Task: estimate the PBEsol result for elpasolite Rb$_{2}$KVF$_{6}$ (uniaxially strained by -1.2% along [111]).
Answer: average DOS within approximately ±0.2 eV of the Fermi level 0.754 states/eV per atom, spin polarization around the Fermi energy 100 %, maximum atom-resolved spin moment 1.841 μ_B, E(ε) − E(0) 0.236 meV/atom and applied uniaxial stress (σ > 0 for tension) -0.295 GPa

Q: What does PBE give for hcp Fe (P63/mmc) (remark: doubtful)?
A: The average DOS within approximately ±0.2 eV of the Fermi level is 1.283 states/eV per atom, the Fermi-surface average of v$_{F}$ is 3.572 10⁵ m/s, the shear modulus (VRH average) is 182.5 GPa, the isotropic Young's modulus in the Voigt–Reuss–Hill (VRH) scheme is 452.6 GPa, the elastic stiffness constant C$_{11}$ is 537.0 GPa and the elastic stiffness constant C$_{12}$ is 175.0 GPa.
Experiment gives Fe (Im-3m) a shear modulus of 81 GPa (298 K). Experiment gives Fe (α, Im-3m) a Young's modulus of 210 GPa (293 K).

Task: estimate the r2SCAN result for Mg$_{2}$AgCd (Fm$\bar{3}$m).
Answer: average DOS within approximately ±0.2 eV of the Fermi level 0.254 states/eV per atom and Fermi-surface average of v$_{F}$ 13.28 10⁵ m/s

Q: What does PBEsol give for C15 ZrV$_{2}$ (biaxial ε$_{∥}$ = +0.5%, (110) plane)?
A: The average DOS within approximately ±0.2 eV of the Fermi level is 1.862 states/eV per atom, the E(ε) − E(0) is 0.207 meV/atom and the mean in-plane normal stress in the tension-positive convention is 0.293 GPa.

Task: estimate the PBE+D3(BJ) result for MoTaS$_{3}$Se (P3m1).
Answer: average DOS within approximately ±0.2 eV of the Fermi level 0.410 states/eV per atom

Task: estimate the PBEsol result for a two-dimensional (2D) nanosheet of TiSe$_{2}$ (ε$_{biax}$ = +1% in plane).
Answer: average DOS within approximately ±0.2 eV of the Fermi level 0.287 states/eV per atom, E(ε) − E(0) 1.455 meV/atom and mean in-plane stress (σ$_{xx}$ + σ$_{yy}$)/2 (negative in compression) 0.694 N/m

Q: What does r2SCAN give for LaInN2 (P4/mmm)?
A: The average DOS within approximately ±0.2 eV of the Fermi level is 0.276 states/eV per atom and the Fermi-surface average of v$_{F}$ is 2.834 10⁵ m/s.

Q: What does PBEsol give for MoMg (Pm$\bar{3}$m)?
A: The average DOS within approximately ±0.2 eV of the Fermi level is 1.513 states/eV per atom and the Fermi-surface average of v$_{F}$ is 3.789 10⁵ m/s.

Q: What does LDA give for TlBiMo2O6 (Pmm2) (+3% biaxial strain in the (100) plane, other dimensions held)?
A: The average DOS within approximately ±0.2 eV of the Fermi level is 0.309 states/eV per atom.

Task: estimate the rVV10 result for Ru$_{2}$Cl$_{3}$Br$_{3}$ (Amm2) (biaxial ε$_{∥}$ = +0.8%, (001) plane).
Answer: average DOS within approximately ±0.2 eV of the Fermi level 0.758 states/eV per atom, E(ε) − E(0) 0.728 meV/atom and mean in-plane normal stress in the tension-positive convention 0.460 GPa

Q: What does r2SCAN give for W (Fm$\bar{3}$m)?
A: The average DOS within approximately ±0.2 eV of the Fermi level is 1.219 states/eV per atom and the Fermi-surface average of v$_{F}$ is 4.839 10⁵ m/s.

Q: What does PBE give for rutile MoO$_{2}$ (P4$_{2}$/mnm) (at 5 GPa, starting from the rutile structure)?
A: The average DOS within approximately ±0.2 eV of the Fermi level is 0.322 states/eV per atom, the spin polarization around the Fermi energy is 58.59 % and the maximum atom-resolved spin moment is 1.121 μ_B.

Task: estimate the PBE result for Zr$_{2}$CAl MAX phase (P6$_{3}$/mmc) (in the unit cell of Zr$_{2}$CSn).
Answer: average DOS within approximately ±0.2 eV of the Fermi level 0.330 states/eV per atom

Q: What does PBEsol give for GeZn$_{2}$PSb (P4mm)?
A: The average DOS within approximately ±0.2 eV of the Fermi level is 0.332 states/eV per atom.

Task: estimate the PBE result for PtAgCuCo (Pmmm).
Answer: average DOS within approximately ±0.2 eV of the Fermi level 0.998 states/eV per atom, Fermi-surface average of v$_{F}$ 2.845 10⁵ m/s, spin polarization around the Fermi energy -68.69 % and maximum atom-resolved spin moment 1.931 μ_B

Task: estimate the PBEsol result for VCrB$_{7}$C (Pm) (biaxial ε$_{∥}$ = +2.25%, (001) plane).
Answer: average DOS within approximately ±0.2 eV of the Fermi level 0.144 states/eV per atom, E(ε) − E(0) 14.37 meV/atom and mean in-plane normal stress in the tension-positive convention 13.21 GPa